DFT results

zirconium vanadium molybdenum nitride ZrV₃Mo₂N₆ (space group P3m1), chromium at the molybdenum position (Cr_Mo) (site 1 of 2), dopant: Cr, 25% | PBEsol | density of states within about 0.4 eV of the Fermi level 0.519 states/eV per atom
copper aluminum selenide CuAl₂Se₄ (space group I4̄2m) | HSE06 | density of states within about 0.4 eV of the Fermi level 0.384 states/eV per atom